Relaxed structures from a DFT study of Nb on Cd's site in Mg3CdTe4 (P-43m)

They can include metastable forms and reference structures, such as a clean host or a free molecule. Learned potentials proposed many of the starting structures, and made any amorphous part.

A periodic cell (Cd11Mg36NbTe48, net moment 3 μB), relaxed in r2SCAN+rVV10:
96
Lattice="6.4584 12.9167 6.4584 6.4584 6.4584 -12.9167 -6.4584 12.9167 -6.4584" pbc="T T T"
Mg 3.22 12.917 -16.133
Te 1.623 17.741 -14.557
Te 4.808 21.005 -14.563
Te 4.821 14.554 -14.548
Mg 3.159 9.747 -12.867
Cd 6.458 12.92 -12.91
Cd -0.023 12.953 -12.921
Mg 3.219 16.15 -12.921
Cd -0.004 19.376 -12.917
Cd 6.45 19.377 -12.921
Mg 3.224 22.601 -12.92
Cd 6.457 25.837 -12.914
Te 4.825 11.288 -11.271
Te 1.635 14.555 -11.276
Te -1.637 17.742 -11.275
Te 4.816 17.74 -11.284
Te 1.631 21.011 -11.279
Te 8.08 21.019 -11.284
Te 4.815 24.199 -11.286
Te 8.085 27.466 -11.267
Mg -0.015 9.696 -9.668
Mg 6.469 9.655 -9.723
Mg -3.21 12.909 -9.676
Mg 3.229 12.922 -9.679
Mg 6.452 16.145 -9.691
Mg 0.003 16.152 -9.684
Mg 3.225 19.374 -9.687
Mg 9.658 19.384 -9.684
Mg 6.449 22.611 -9.684
Mg 3.228 25.838 -9.686
Mg 6.44 29.093 -9.717
Te 4.825 8.094 -8.101
Te 1.637 11.283 -8.086
Te 8.09 11.265 -8.112
Te -1.626 14.555 -8.089
Te 4.822 14.556 -8.089
Te 1.634 17.742 -8.085
Te 8.079 17.74 -8.091
Te 4.816 21.012 -8.094
Te 11.186 21.074 -8.059
Te 1.634 24.207 -8.086
Te 8.057 24.227 -8.087
Te 4.805 27.5 -8.107
Mg 3.237 9.685 -6.456
Cd 0.006 12.917 -6.45
Cd 6.467 12.913 -6.467
Mg 3.229 16.146 -6.452
Mg 9.694 16.166 -6.451
Cd 6.449 19.381 -6.455
Mg 3.228 22.606 -6.456
Mg 3.219 3.227 -6.439
Cd 0.019 6.438 -6.446
Mg -3.166 9.631 -6.402
Mg -3.239 16.127 -6.448
Cd -0.003 19.374 -6.45
Te -4.866 14.471 -4.887
Te 11.329 17.813 -4.886
Te 1.646 8.088 -4.815
Te -1.605 11.275 -4.803
Te 4.831 11.284 -4.824
Te 1.639 14.553 -4.814
Te 8.101 14.556 -4.828
Te -1.644 17.731 -4.822
Te 4.824 17.738 -4.819
Te 1.643 21.005 -4.819
Te 8.067 21.018 -4.804
Te 4.826 24.205 -4.831
Mg 3.228 6.451 -3.214
Mg 0.021 9.681 -3.209
Mg 6.46 9.689 -3.223
Mg -3.239 12.904 -3.246
Mg 3.237 12.916 -3.224
Mg -0.006 16.142 -3.226
Mg 6.464 16.146 -3.228
Mg -3.224 19.375 -3.222
Mg 3.232 19.368 -3.22
Mg 9.692 19.381 -3.244
Mg 0.033 22.604 -3.208
Te 1.628 4.812 -1.624
Te 4.822 8.096 -1.626
Te 1.651 11.283 -1.619
Te 4.827 14.556 -1.629
Te 1.628 17.739 -1.632
Te 8.11 17.734 -1.639
Te -1.633 21.023 -1.632
Te 4.845 20.979 -1.625
Te 1.719 24.142 -1.576
Mg 3.246 9.695 0.024
Cd 6.459 12.922 0.012
Mg 3.225 16.148 0.003
Te 1.642 8.095 1.643
Te 4.815 17.741 1.643
Te 4.841 11.294 1.672
Te 8.084 14.547 1.671
Mg 6.43 16.149 3.249
Nb 6.448 12.923 6.313

A periodic cell (Cd11Mg36NbTe48, charge +2, net moment 1 μB), relaxed in r2SCAN+rVV10:
96
Lattice="6.4584 12.9167 6.4584 6.4584 6.4584 -12.9167 -6.4584 12.9167 -6.4584" pbc="T T T"
Te 1.527 20.964 -17.823
Mg 0.081 16.09 -16.081
Mg 3.275 19.311 -16.098
Te 4.81 14.568 -14.561
Te 4.811 21.013 -14.562
Te 1.627 17.757 -14.522
Te 4.825 27.455 -14.541
Mg 3.177 9.733 -12.853
Cd 0.001 12.919 -12.908
Mg 3.239 16.147 -12.895
Mg -3.216 16.154 -12.923
Cd -0.002 19.375 -12.855
Cd 6.457 19.367 -12.916
Mg 3.22 22.59 -12.907
Te 4.835 11.299 -11.299
Te 1.633 14.547 -11.279
Te -1.647 17.728 -11.264
Te 4.823 17.751 -11.275
Te 1.637 21.012 -11.264
Te 4.823 24.181 -11.285
Mg 0 9.696 -9.681
Mg 3.232 12.924 -9.682
Mg 9.675 12.915 -9.693
Mg -3.187 12.977 -9.735
Mg 0.009 16.148 -9.682
Mg 6.449 16.15 -9.691
Mg 3.217 19.364 -9.676
Mg 6.446 22.592 -9.684
Mg 3.234 25.815 -9.698
Mg 3.184 6.522 -9.643
Mg 6.38 9.742 -9.622
Te 4.828 8.074 -8.068
Te 1.651 11.27 -8.102
Te 8.1 11.27 -8.099
Te -1.623 14.53 -8.082
Te 4.83 14.553 -8.097
Te 1.622 17.741 -8.078
Te 8.076 17.763 -8.082
Te 4.805 21.016 -8.094
Te 1.636 24.193 -8.109
Te 8.095 24.186 -8.097
Te 4.82 27.467 -8.106
Cd 0.004 6.471 -6.465
Cd 0.056 12.918 -6.461
Cd 6.462 12.926 -6.463
Mg 3.227 16.141 -6.467
Mg 9.634 16.109 -6.522
Mg -3.177 16.191 -6.521
Cd -0.016 19.375 -6.457
Cd 6.401 19.377 -6.46
Mg 3.208 22.6 -6.467
Mg -3.176 9.643 -6.396
Mg 3.229 9.694 -6.439
Te 11.388 17.786 -4.898
Te 1.631 8.09 -4.822
Te -1.618 11.299 -4.839
Te 4.839 11.287 -4.832
Te 1.647 14.554 -4.821
Te 8.114 14.561 -4.821
Te -1.649 17.726 -4.811
Te 4.809 17.736 -4.824
Te 1.629 21.013 -4.81
Te 8.073 20.996 -4.835
Te 4.802 24.189 -4.817
Mg 0.078 3.282 -3.295
Mg -0.086 22.553 -3.297
Mg -3.218 6.452 -3.223
Mg 3.231 6.465 -3.225
Mg 0.008 9.69 -3.225
Mg 6.447 9.683 -3.229
Mg 3.236 12.908 -3.241
Mg 0.006 16.132 -3.235
Mg 6.45 16.146 -3.248
Mg 3.216 19.359 -3.23
Te 4.822 14.558 -1.656
Te 8.1 17.736 -1.655
Te 1.62 4.839 -1.618
Te 4.815 8.094 -1.63
Te 1.632 11.293 -1.642
Te 1.632 17.725 -1.638
Te 4.807 21.015 -1.648
Te 1.529 24.241 -1.556
Cd 6.455 12.917 -0.062
Cd 0 6.516 0.001
Mg 3.213 9.69 -0.018
Mg 3.233 16.135 -0.015
Cd -0.004 19.33 -0.004
Nb 0.001 25.828 0.002
Te 1.644 8.11 1.645
Te 4.825 11.303 1.605
Te 8.088 14.535 1.604
Te 1.646 14.561 1.645
Te 4.823 17.729 1.63
Te 1.631 20.988 1.622
Mg 3.181 12.857 3.18
Te 4.93 14.504 4.907

A periodic cell (Cd5Mg18NbTe24, charge +3), relaxed in HSE06:
48
Lattice="6.4584 -6.4584 6.4584 6.4584 -6.4584 -6.4584 6.4584 12.9167 0" pbc="T T T"
Te 7.971 -4.937 -4.938
Te 11.397 4.941 -4.939
Te 11.276 -1.664 -4.809
Te 8.096 1.663 -4.807
Mg 9.688 0.001 -3.261
Mg 9.792 -6.542 -3.162
Mg 6.363 -3.128 -3.16
Mg 13.006 3.13 -3.162
Mg 9.581 6.547 -3.163
Te 8.096 -8.091 -1.65
Te 11.26 -4.796 -1.653
Te 8.123 -1.658 -1.667
Te 11.253 1.657 -1.666
Te 8.114 4.795 -1.658
Te 14.509 -1.599 -1.605
Te 4.864 1.598 -1.601
Te 11.277 8.091 -1.644
Te 11.396 -11.388 -1.518
Te 7.963 11.397 -1.51
Mg 16.043 -3.311 -0.112
Mg 3.326 3.309 -0.11
Nb 12.909 -12.909 0.006
Cd 6.46 -6.46 -0.006
Cd 12.908 -6.37 -0.001
Mg 9.697 -3.214 0.007
Cd 6.556 -0.011 -0.001
Cd 12.82 0.007 -0.002
Mg 9.676 3.213 0.005
Cd 6.468 6.365 -0.004
Mg 9.604 -9.603 0.104
Mg 9.767 9.605 0.101
Te 11.274 -8.052 1.627
Te 8.078 -4.833 1.613
Te 4.856 -1.64 1.624
Te 14.511 1.642 1.625
Te 11.293 4.835 1.611
Te 8.094 8.059 1.623
Te 11.259 -1.63 1.653
Te 8.113 1.631 1.653
Mg 9.755 -6.335 3.173
Mg 12.895 -3.221 3.222
Mg 6.587 -3.142 3.169
Mg 9.685 0 3.242
Mg 12.779 3.142 3.168
Mg 6.474 3.219 3.221
Mg 9.614 6.339 3.168
Te 8.067 -1.6 4.873
Te 11.304 1.599 4.875

A periodic cell (Cd5Mg18NbTe24, charge +2, net moment 1 μB), relaxed in HSE06:
48
Lattice="6.4584 -6.4584 6.4584 6.4584 -6.4584 -6.4584 6.4584 12.9167 0" pbc="T T T"
Te 8.004 -4.922 -4.873
Te 11.379 4.914 -4.88
Te 11.276 -1.667 -4.816
Te 8.096 1.666 -4.809
Mg 9.688 -0.002 -3.259
Mg 9.756 -6.523 -3.203
Mg 6.404 -3.168 -3.204
Mg 12.976 3.161 -3.208
Mg 9.626 6.514 -3.208
Te 4.827 -4.826 -1.651
Te 8.118 -1.654 -1.664
Te 11.259 1.651 -1.666
Te 8.114 4.808 -1.654
Te 14.558 4.811 -1.654
Te 11.26 -4.812 -1.649
Te 14.516 -1.618 -1.614
Te 4.854 1.611 -1.613
Mg 16.091 -3.267 -0.067
Mg 3.28 3.259 -0.067
Cd 12.912 -6.395 0.001
Mg 9.693 -3.221 0.004
Nb 0.004 0.004 0.001
Cd 6.524 -0.016 -0.004
Cd 12.849 0.012 -0.005
Mg 9.678 3.215 -0.001
Cd 6.467 6.393 -0.002
Cd 12.923 6.45 -0.005
Mg 9.729 9.639 0.041
Mg 9.651 -9.65 0.05
Te 11.275 -8.067 1.621
Te 8.088 -4.833 1.62
Te 4.847 -1.655 1.618
Te 11.265 -1.63 1.646
Te 8.105 1.63 1.645
Te 14.526 1.645 1.62
Te 11.288 4.822 1.615
Te 8.105 8.064 1.616
Mg 9.727 -6.389 3.204
Mg 6.543 -3.181 3.201
Mg 12.9 -3.216 3.229
Mg 9.684 -0.001 3.241
Mg 6.465 3.213 3.225
Mg 12.831 3.173 3.202
Mg 9.643 6.374 3.196
Te 4.92 -4.919 4.862
Te 8.081 -1.613 4.863
Te 11.291 1.607 4.863
Te 14.448 4.912 4.87

A periodic cell (Cd5Mg18NbTe24, charge +1, net moment 2 μB), relaxed in HSE06:
48
Lattice="6.4584 -6.4584 6.4584 6.4584 -6.4584 -6.4584 6.4584 12.9167 0" pbc="T T T"
Te 8.056 -4.859 -4.86
Te 11.313 4.861 -4.861
Te 11.278 -1.646 -4.824
Te 8.095 1.646 -4.822
Mg 9.713 -6.49 -3.212
Mg 6.426 -3.201 -3.214
Mg 9.688 0.001 -3.242
Mg 12.945 3.203 -3.215
Mg 9.659 6.493 -3.213
Te 8.1 -1.645 -1.651
Te 4.82 -4.819 -1.633
Te 11.268 -4.82 -1.644
Te 14.531 -1.626 -1.626
Te 4.841 1.625 -1.625
Te 11.276 1.644 -1.65
Te 17.769 1.603 -1.595
Te 8.107 4.818 -1.647
Te 14.551 4.821 -1.635
Te 8.054 11.319 -1.592
Nb 12.912 -12.913 0.002
Mg 9.662 -9.661 0.038
Cd 6.457 -6.458 0.002
Cd 12.91 -6.428 -0.001
Mg 16.117 -3.251 -0.037
Mg 9.69 -3.222 0
Cd 6.487 -0.011 -0.003
Cd 12.89 0.01 0
Mg 3.255 3.249 -0.037
Mg 9.682 3.221 -0.001
Cd 6.466 6.425 -0.004
Mg 9.706 9.665 0.037
Te 11.274 -8.073 1.638
Te 8.088 -4.824 1.626
Te 4.837 -1.643 1.638
Te 11.276 -1.629 1.636
Te 8.095 1.63 1.636
Te 14.533 1.647 1.641
Te 11.282 4.826 1.625
Te 8.096 8.076 1.636
Mg 9.7 -6.415 3.22
Mg 6.498 -3.209 3.221
Mg 12.911 -3.222 3.223
Mg 9.685 0 3.23
Mg 6.458 3.222 3.224
Mg 12.867 3.212 3.223
Mg 9.667 6.417 3.218
Te 8.083 -1.62 4.841
Te 11.288 1.617 4.842

A periodic cell (Cd5Mg18NbTe24, net moment 3 μB), relaxed in HSE06:
48
Lattice="6.4584 -6.4584 6.4584 6.4584 -6.4584 -6.4584 6.4584 12.9167 0" pbc="T T T"
Te 8.053 -4.903 -4.898
Te 11.308 4.911 -4.895
Te 11.279 -1.635 -4.82
Te 8.09 1.635 -4.82
Mg 9.683 -6.466 -3.256
Mg 6.47 -3.27 -3.275
Mg 12.895 3.275 -3.277
Mg 9.683 6.475 -3.251
Mg 12.905 -3.241 -3.228
Mg 9.686 0.001 -3.223
Mg 6.465 3.24 -3.227
Te 8.096 -1.668 -1.654
Te 11.278 1.668 -1.653
Te 14.523 4.847 -1.651
Te 4.848 -4.844 -1.645
Te 11.266 -4.837 -1.635
Te 1.733 -1.697 -1.593
Te 14.527 -1.636 -1.627
Te 4.847 1.635 -1.623
Te 17.646 1.692 -1.578
Te 8.106 4.836 -1.635
Cd 6.458 -6.459 0.012
Cd 12.922 -6.459 -0.01
Mg 3.303 -3.282 0.045
Mg 9.675 -3.246 0.017
Mg 16.135 -3.208 0.018
Cd 6.486 -0.021 -0.011
Cd 12.89 0.017 -0.013
Mg 3.235 3.209 0.017
Mg 9.698 3.246 0.017
Mg 16.067 3.286 0.042
Cd 6.453 6.456 -0.008
Te 11.294 -8.092 1.63
Te 4.862 -1.64 1.65
Te 11.275 -1.632 1.633
Te 8.097 1.633 1.634
Te 14.507 1.643 1.647
Te 8.075 8.097 1.631
Te 8.088 -4.841 1.676
Te 11.28 4.846 1.676
Mg 9.726 -6.466 3.244
Mg 9.686 0.001 3.235
Mg 9.648 6.475 3.248
Mg 6.45 -3.243 3.274
Mg 12.914 3.241 3.27
Te 8.108 -1.645 4.838
Te 11.265 1.644 4.843
Nb 12.92 6.45 6.305

A periodic cell (Cd5Mg18NbTe24, charge -1, net moment 4 μB), relaxed in HSE06:
48
Lattice="6.4584 -6.4584 6.4584 6.4584 -6.4584 -6.4584 6.4584 12.9167 0" pbc="T T T"
Te 8.145 -4.785 -4.882
Te 11.221 4.782 -4.879
Te 11.308 -1.598 -4.823
Te 8.062 1.601 -4.823
Mg 9.67 -6.455 -3.29
Mg 6.48 -3.26 -3.288
Mg 12.891 3.259 -3.288
Mg 9.702 6.462 -3.29
Mg 12.892 -3.237 -3.228
Mg 9.687 0.003 -3.223
Mg 6.473 3.238 -3.23
Te 4.848 -4.844 -1.665
Te 14.525 4.847 -1.672
Te 11.232 -11.231 -1.575
Te 11.26 -4.846 -1.64
Te 8.097 -1.657 -1.644
Te 14.518 -1.64 -1.633
Te 4.85 1.642 -1.632
Te 11.276 1.658 -1.639
Te 8.11 4.845 -1.648
Te 8.146 11.227 -1.579
Cd 6.458 -6.459 -0.002
Cd 12.886 -6.492 0.002
Mg 3.283 -3.26 0.004
Mg 9.668 -3.258 0.011
Mg 16.103 -3.257 -0.004
Cd 6.471 -0.018 -0.006
Cd 12.902 0.018 -0.002
Mg 3.266 3.258 -0.001
Mg 9.7 3.262 0.01
Mg 16.09 3.261 -0.003
Cd 6.487 6.49 -0.004
Te 11.254 -8.098 1.649
Te 4.863 -1.651 1.647
Te 11.274 -1.645 1.626
Te 8.093 1.648 1.626
Te 14.509 1.656 1.645
Te 8.117 8.095 1.649
Te 8.091 -4.845 1.673
Te 11.28 4.848 1.672
Mg 9.684 0.002 3.216
Mg 9.68 -6.485 3.29
Mg 6.448 -3.26 3.291
Mg 12.921 3.265 3.289
Mg 9.693 6.487 3.294
Te 8.107 -1.623 4.822
Te 11.265 1.625 4.821
Nb 12.915 6.449 6.451

A periodic cell (Cd5Mg18NbTe24, charge -2, net moment 5 μB), relaxed in HSE06:
48
Lattice="6.4584 -6.4584 6.4584 6.4584 -6.4584 -6.4584 6.4584 12.9167 0" pbc="T T T"
Nb 12.928 6.386 -6.417
Te 8.043 -4.796 -4.793
Te 11.266 -1.635 -4.834
Te 8.098 1.64 -4.846
Te 11.278 4.795 -4.748
Mg 9.601 -6.445 -3.276
Mg 6.434 -3.247 -3.226
Mg 12.904 -3.22 -3.227
Mg 9.687 0.012 -3.232
Mg 6.463 3.219 -3.229
Mg 12.946 3.264 -3.238
Mg 9.738 6.464 -3.24
Te 11.285 -4.85 -1.652
Te 8.125 -8.112 -1.592
Te 4.791 -4.791 -1.581
Te 8.079 -1.606 -1.628
Te 14.575 -1.649 -1.65
Te 11.306 1.617 -1.628
Te 4.798 1.651 -1.642
Te 8.071 4.843 -1.639
Mg 9.764 -9.756 -0.012
Cd 12.92 -6.487 0
Mg 9.679 -3.245 -0.033
Mg 16.22 -3.17 0.028
Cd 6.431 0.024 -0.004
Cd 12.944 -0.028 -0.008
Mg 3.155 3.179 0.036
Mg 9.695 3.247 -0.032
Cd 6.454 6.484 0.018
Cd 12.915 6.457 -0.025
Mg 9.597 9.767 0.002
Te 11.277 -8.079 1.643
Te 8.092 -4.808 1.622
Te 11.275 -1.651 1.625
Te 4.809 -1.598 1.625
Te 14.557 1.606 1.62
Te 8.097 1.653 1.626
Te 11.27 4.821 1.623
Te 8.104 8.076 1.657
Mg 6.418 -3.24 3.224
Mg 9.688 0.002 3.225
Mg 12.934 3.241 3.216
Mg 9.634 -6.479 3.25
Mg 9.76 6.496 3.28
Te 4.891 -4.831 4.83
Te 8.1 -1.643 4.799
Te 11.277 1.638 4.809
Te 14.527 4.808 4.77

A periodic cell (Cd5Mg18NbTe24, charge +3), relaxed in DD-RSH-CAM:
48
Lattice="6.4584 -6.4584 6.4584 6.4584 -6.4584 -6.4584 6.4584 12.9167 0" pbc="T T T"
Te 7.967 -4.941 -4.941
Te 11.399 4.944 -4.941
Te 11.27 -1.67 -4.806
Te 8.102 1.669 -4.804
Mg 9.688 0.001 -3.261
Mg 9.792 -6.544 -3.163
Mg 6.361 -3.128 -3.159
Mg 13.009 3.13 -3.162
Mg 9.581 6.549 -3.163
Te 8.104 -8.098 -1.653
Te 11.255 -4.793 -1.659
Te 8.127 -1.664 -1.673
Te 11.25 1.663 -1.672
Te 8.12 4.792 -1.663
Te 14.511 -1.604 -1.61
Te 4.863 1.603 -1.605
Te 11.27 8.098 -1.647
Te 11.398 -11.39 -1.515
Te 7.962 11.4 -1.507
Mg 16.043 -3.311 -0.115
Mg 3.326 3.308 -0.113
Nb 12.909 -12.909 0.004
Cd 6.46 -6.46 -0.007
Cd 12.908 -6.37 0
Mg 9.697 -3.214 0.006
Cd 6.556 -0.012 -0.001
Cd 12.82 0.008 -0.001
Mg 9.675 3.213 0.003
Cd 6.468 6.365 -0.004
Mg 9.605 -9.603 0.107
Mg 9.766 9.606 0.105
Te 11.268 -8.055 1.635
Te 8.083 -4.829 1.615
Te 4.854 -1.647 1.631
Te 14.514 1.649 1.632
Te 11.288 4.83 1.613
Te 8.101 8.061 1.63
Te 11.255 -1.635 1.657
Te 8.117 1.636 1.656
Mg 9.755 -6.331 3.174
Mg 12.897 -3.22 3.22
Mg 6.59 -3.143 3.17
Mg 9.685 0 3.241
Mg 12.775 3.143 3.169
Mg 6.473 3.218 3.22
Mg 9.615 6.335 3.169
Te 8.072 -1.603 4.869
Te 11.299 1.601 4.871

A periodic cell (Cd5Mg18NbTe24, charge +2, net moment 1 μB), relaxed in DD-RSH-CAM with forces of up to 0.18 eV/Å left:
48
Lattice="6.4584 -6.4584 6.4584 6.4584 -6.4584 -6.4584 6.4584 12.9167 0" pbc="T T T"
Te 7.986 -4.941 -4.88
Te 11.393 4.935 -4.884
Te 11.265 -1.672 -4.816
Te 8.108 1.67 -4.814
Mg 9.688 -0.001 -3.255
Mg 9.754 -6.528 -3.203
Mg 6.397 -3.173 -3.203
Mg 12.98 3.167 -3.208
Mg 9.628 6.519 -3.206
Te 11.256 -4.815 -1.658
Te 8.113 -1.662 -1.672
Te 11.265 1.657 -1.673
Te 8.119 4.809 -1.662
Te 14.523 -1.621 -1.619
Te 4.85 1.615 -1.617
Te 14.571 4.802 -1.65
Te 11.27 8.102 -1.647
Mg 16.098 -3.261 -0.067
Mg 3.274 3.257 -0.068
Cd 12.914 -6.396 0.001
Mg 9.693 -3.222 -0.001
Cd 6.524 -0.016 -0.004
Cd 12.851 0.009 -0.005
Mg 9.68 3.215 -0.005
Cd 6.464 6.39 -0.003
Cd 12.921 6.45 -0.008
Mg 9.655 -9.654 0.057
Mg 9.725 9.644 0.053
Te 11.268 -8.071 1.631
Te 8.091 -4.829 1.619
Te 4.848 -1.661 1.628
Te 11.262 -1.634 1.646
Te 8.109 1.633 1.646
Te 14.527 1.653 1.631
Te 11.285 4.82 1.616
Te 8.11 8.064 1.627
Mg 9.727 -6.38 3.2
Mg 6.545 -3.188 3.202
Mg 12.904 -3.216 3.224
Mg 9.685 -0.001 3.24
Mg 6.464 3.213 3.223
Mg 12.826 3.179 3.203
Mg 9.648 6.37 3.196
Te 8.081 -1.619 4.856
Te 11.289 1.613 4.858
Te 14.442 4.927 4.876
Te 11.387 7.984 4.874
Nb 12.912 6.46 6.455

A periodic cell (Cd5Mg18NbTe24, charge +1, net moment 2 μB), relaxed in DD-RSH-CAM:
48
Lattice="6.4584 -6.4584 6.4584 6.4584 -6.4584 -6.4584 6.4584 12.9167 0" pbc="T T T"
Te 8.057 -4.857 -4.858
Te 11.312 4.86 -4.859
Te 11.273 -1.65 -4.821
Te 8.1 1.651 -4.819
Mg 9.713 -6.489 -3.213
Mg 6.426 -3.202 -3.214
Mg 9.688 0.001 -3.243
Mg 12.944 3.204 -3.216
Mg 9.66 6.492 -3.214
Te 8.104 -1.649 -1.656
Te 11.272 1.649 -1.654
Te 8.11 4.814 -1.652
Te 4.814 -4.814 -1.637
Te 11.264 -4.816 -1.648
Te 1.598 -1.6 -1.595
Te 14.535 -1.631 -1.63
Te 4.838 1.629 -1.629
Te 17.766 1.605 -1.596
Te 14.557 4.816 -1.639
Nb 12.912 -12.913 0.002
Mg 9.664 -9.662 0.038
Cd 6.457 -6.458 0.001
Cd 12.911 -6.428 -0.001
Mg 9.69 -3.222 0
Mg 16.118 -3.249 -0.036
Cd 6.487 -0.011 -0.003
Cd 12.89 0.01 0
Mg 3.254 3.248 -0.036
Mg 9.682 3.221 -0.001
Cd 6.466 6.425 -0.003
Mg 9.705 9.666 0.037
Te 11.269 -8.077 1.643
Te 8.091 -4.82 1.63
Te 4.833 -1.648 1.643
Te 11.272 -1.633 1.639
Te 8.099 1.634 1.639
Te 14.537 1.652 1.645
Te 11.278 4.823 1.629
Te 8.101 8.081 1.641
Mg 9.7 -6.415 3.221
Mg 6.498 -3.21 3.222
Mg 12.911 -3.222 3.222
Mg 9.685 0 3.23
Mg 6.458 3.222 3.223
Mg 12.868 3.213 3.224
Mg 9.667 6.417 3.219
Te 8.088 -1.625 4.837
Te 11.283 1.622 4.838

A periodic cell (Cd5Mg18NbTe24, net moment 3 μB), relaxed in DD-RSH-CAM:
48
Lattice="6.4584 -6.4584 6.4584 6.4584 -6.4584 -6.4584 6.4584 12.9167 0" pbc="T T T"
Te 8.055 -4.897 -4.892
Te 11.305 4.906 -4.889
Te 11.276 -1.639 -4.817
Te 8.094 1.639 -4.817
Mg 9.682 -6.464 -3.255
Mg 6.471 -3.269 -3.273
Mg 12.894 3.274 -3.275
Mg 9.684 6.473 -3.251
Mg 12.905 -3.24 -3.229
Mg 9.686 0.001 -3.224
Mg 6.465 3.24 -3.228
Te 8.101 -1.671 -1.657
Te 11.272 1.671 -1.655
Te 14.527 4.843 -1.655
Te 4.844 -4.84 -1.649
Te 11.264 -4.832 -1.638
Te 1.742 -1.708 -1.602
Te 14.531 -1.641 -1.631
Te 4.843 1.64 -1.626
Te 17.638 1.702 -1.585
Te 8.108 4.831 -1.639
Cd 6.458 -6.459 0.012
Cd 12.923 -6.46 -0.01
Mg 3.304 -3.284 0.045
Mg 9.675 -3.246 0.017
Mg 16.136 -3.207 0.02
Cd 6.486 -0.021 -0.011
Cd 12.89 0.016 -0.013
Mg 3.234 3.208 0.019
Mg 9.697 3.247 0.017
Mg 16.066 3.288 0.042
Cd 6.452 6.456 -0.008
Te 11.291 -8.096 1.634
Te 11.272 -1.636 1.637
Te 8.1 1.638 1.637
Te 8.079 8.101 1.636
Te 8.092 -4.837 1.68
Te 4.857 -1.643 1.654
Te 14.511 1.647 1.651
Te 11.276 4.842 1.68
Mg 9.727 -6.466 3.244
Mg 9.686 0.001 3.235
Mg 9.647 6.475 3.248
Mg 6.45 -3.241 3.273
Mg 12.914 3.239 3.269
Te 8.113 -1.649 4.834
Te 11.26 1.648 4.839
Nb 12.921 6.449 6.298

A periodic cell (Cd5Mg18NbTe24, charge -1, net moment 4 μB), relaxed in DD-RSH-CAM:
48
Lattice="6.4584 -6.4584 6.4584 6.4584 -6.4584 -6.4584 6.4584 12.9167 0" pbc="T T T"
Te 8.144 -4.779 -4.883
Te 11.222 4.778 -4.881
Te 11.306 -1.598 -4.823
Te 8.063 1.602 -4.822
Mg 9.66 -6.449 -3.296
Mg 6.482 -3.264 -3.292
Mg 12.888 3.263 -3.293
Mg 9.711 6.454 -3.295
Mg 12.893 -3.234 -3.229
Mg 9.687 0.003 -3.22
Mg 6.473 3.236 -3.23
Te 4.846 -4.843 -1.666
Te 14.526 4.843 -1.672
Te 11.263 -4.843 -1.644
Te 1.686 -1.685 -1.574
Te 8.097 -1.658 -1.644
Te 14.529 -1.649 -1.638
Te 4.842 1.65 -1.636
Te 11.276 1.659 -1.64
Te 17.69 1.682 -1.571
Te 8.107 4.844 -1.648
Cd 6.459 -6.46 0.001
Cd 12.887 -6.496 -0.002
Mg 3.276 -3.256 0
Mg 9.67 -3.261 0.009
Mg 16.11 -3.256 0
Cd 6.466 -0.014 -0.007
Cd 12.908 0.013 -0.004
Mg 3.26 3.257 0.002
Mg 9.699 3.263 0.009
Mg 16.096 3.257 -0.005
Cd 6.487 6.493 -0.004
Nb 6.457 12.911 0.001
Te 4.856 -1.651 1.647
Te 11.271 -1.648 1.63
Te 8.096 1.653 1.629
Te 14.516 1.655 1.646
Te 11.251 -8.097 1.652
Te 8.093 -4.838 1.676
Te 11.276 4.841 1.675
Te 8.119 8.096 1.652
Mg 9.684 0.003 3.217
Mg 9.671 -6.488 3.296
Mg 6.437 -3.265 3.293
Mg 12.932 3.268 3.292
Mg 9.701 6.49 3.298
Te 8.108 -1.63 4.814
Te 11.264 1.632 4.815

A periodic cell (Cd5Mg18NbTe24, charge -2, net moment 5 μB), relaxed in DD-RSH-CAM:
48
Lattice="6.4584 -6.4584 6.4584 6.4584 -6.4584 -6.4584 6.4584 12.9167 0" pbc="T T T"
Nb 12.929 6.386 -6.416
Te 8.045 -4.796 -4.795
Te 11.264 -1.639 -4.833
Te 8.101 1.644 -4.844
Te 11.276 4.796 -4.751
Mg 9.598 -6.445 -3.28
Mg 6.435 -3.251 -3.23
Mg 12.904 -3.22 -3.227
Mg 9.687 0.012 -3.233
Mg 6.463 3.219 -3.23
Mg 12.945 3.269 -3.242
Mg 9.74 6.464 -3.243
Te 11.281 -4.846 -1.655
Te 14.577 -1.654 -1.654
Te 8.13 -8.116 -1.595
Te 4.786 -4.787 -1.584
Te 8.082 -1.61 -1.633
Te 11.302 1.622 -1.632
Te 4.796 1.655 -1.646
Te 8.074 4.84 -1.642
Mg 9.766 -9.758 -0.011
Cd 12.92 -6.488 -0.001
Mg 9.678 -3.246 -0.032
Mg 16.223 -3.167 0.029
Cd 6.43 0.023 -0.004
Cd 12.946 -0.027 -0.008
Mg 3.152 3.176 0.036
Mg 9.696 3.247 -0.031
Cd 6.454 6.485 0.017
Cd 12.916 6.457 -0.024
Mg 9.594 9.77 0.002
Te 11.274 -8.082 1.646
Te 8.095 -4.804 1.626
Te 11.273 -1.654 1.627
Te 4.807 -1.605 1.63
Te 14.559 1.612 1.626
Te 8.1 1.656 1.628
Te 11.267 4.817 1.627
Te 8.108 8.079 1.66
Mg 6.416 -3.244 3.229
Mg 9.688 0.002 3.226
Mg 12.936 3.246 3.221
Mg 9.632 -6.48 3.252
Mg 9.762 6.496 3.282
Te 4.889 -4.834 4.833
Te 8.103 -1.646 4.796
Te 11.274 1.641 4.805
Te 14.528 4.81 4.772
